Al₂Ga₂N₃P (space group R3m, no. 160) was studied in DFT (LDA), where its near-Fermi-level density of states (DOS, window half-width ≈ 0.2 eV) equals 0.105 states/eV per atom.